First-principles data

1. wurtzite GaN with Y on 8.33% of the cation sites, (0001) film at +2% biaxial strain, one quasi-random Ga44Y4N48 cell, lowest unconstrained path found for polarization reversal in 48 formula units: LDA (remark: not checked against measurements) polarization switching barrier 91.8 meV per formula unit
2. 12.5% Ge-substituted polar orthorhombic ZrO2 (space group Pca21), clustered dopant configuration, Zr28Ge4O64 cell at zero stress, coherent polarization reversal along the Pbcm pathway, O ions moving across the cation planes: HSE06 on r²SCAN+rVV10 geometries (remark: not checked against measurements) polarization switching barrier 208.6 meV per formula unit
3. Gd-doped wurtzite AlN with Gd on 33.3% of cation sites, (0001) film, equibiaxial strain +3%, one SQS realization (Al32Gd16N48), lowest unconstrained path found for polarization switching in 48 f.u.: PBEsol (remark: not checked against measurements) polarization switching barrier 34.0 meV per formula unit
4. polar orthorhombic (Pca21) Hf0.5Zr0.5O2 with In on 12.5% of the cation sites and Nb on 12.5% of the cation sites, fully relaxed, one Hf12Zr12In4Nb4O64 SQS, uniform shift-across (SA) switching path through Pbcm, O passing through the cation planes: HSE06 on r²SCAN+rVV10 geometries (remark: not checked against measurements) polarization switching barrier 159.4 meV per formula unit
5. La,F-codoped polar orthorhombic Hf0.5Zr0.5O2 (Pca2₁) with La on 6.25% of cation sites and F on 3.12% of anion sites, cell relaxed to zero stress, single Hf15Zr15La2O62F2 SQS, all units switched together via the tetragonal structure: PBEsol (remark: not checked against measurements) polarization switching barrier 47.5 meV per formula unit, energy offset of the reversed-polarization state from the starting state, without dopant migration 12.6 meV per formula unit, half the switched polarization along c 48.6 μC cm⁻²
6. Gd,F-codoped polar orthorhombic ZrO2 (Pca2₁) with Gd on 3.12% of cation sites and F on 1.56% of anion sites, cell relaxed to zero stress, single Zr31GdO63F SQS, all units switched together via the tetragonal structure: PBEsol (remark: not checked against measurements) polarization switching barrier 39.9 meV per formula unit, energy offset of the reversed-polarization state from the starting state, without dopant migration 2.5 meV per formula unit, half the switched polarization along c 52.4 μC cm⁻²
7. Mn-doped polar orthorhombic Hf0.5Zr0.5O2 (Pca2₁) with Mn on 3.12% of cation sites and charge-compensating vacancies on 1.56% of O sites, fully relaxed, one Zr16Hf15MnO63 SQS, uniform shift-across (SA) switching path through Pbcm, O passing through the cation planes: r²SCAN+rVV10 (remark: not checked against measurements) polarization switching barrier 144.5 meV per formula unit, energy offset of the reversed-polarization state from the starting state, without dopant migration 0.7 meV per formula unit, half the switched polarization along c 65.8 μC cm⁻²
8. Sc-doped polar orthorhombic Hf0.5Zr0.5O2 (Pca2₁) with Sc on 6.25% of cation sites and charge-compensating vacancies on 1.56% of O sites, (111) film with ε_xx = ε_yy = +2% in the film plane, one Hf15Zr15Sc2O63 SQS supercell, homogeneous reversal via space group Pbcm, O atoms traversing the cation planes: r2SCAN (remark: not checked against measurements) polarization switching barrier 169.7 meV per formula unit, energy offset of the reversed-polarization state from the starting state, without dopant migration -3.5 meV per formula unit, half the switched polarization along c 71.5 μC cm⁻²
9. polar orthorhombic (Pca21) HfO2 with Ba on 3.12% of the cation sites and compensating vacancies on 1.56% of the O sites, (111) film at -3% biaxial strain, one quasi-random Hf31BaO63 cell, uniform polarization reversal through the tetragonal structure: LDA (remark: not checked against measurements; the tetragonal structure is no minimum here, so the path may pass by others) polarization switching barrier 89.1 meV per formula unit, energy offset of the reversed-polarization state from the starting state, without dopant migration 78.6 meV per formula unit, half the switched polarization along c 58.8 μC cm⁻²
10. Al-doped polar orthorhombic ZrO2 (Pca2₁) with Al on 6.25% of cation sites and charge-compensating vacancies on 1.56% of O sites, (001) film, equibiaxial strain -2%, one SQS realization (Zr30Al2O63), lowest unconstrained path found for polarization switching in 32 f.u.: r²SCAN+rVV10 (remark: not checked against measurements) polarization switching barrier 30.6 meV per formula unit
11. wurtzite GaN doped with 50% Sc on the cation sites, with the dopants aligned in continuous columns along the c axis, stress-free Ga24Sc24N48 supercell, lowest-barrier unconstrained polarization reversal pathway found in 48 f.u.: HSE06 on r²SCAN+rVV10 geometries (remark: not checked against measurements) polarization switching barrier 69.0 meV per formula unit
12. wurtzite AlN with Sc on 25% of the cation sites, with the dopants filling whole columns along c, stress-free, Al36Sc12N48 cell, uniform polarization reversal through the layered hexagonal structure: PBEsol (remark: not checked against measurements) polarization switching barrier 100.3 meV per formula unit, energy offset of the reversed-polarization state from the starting state, without dopant migration 0.0 meV per formula unit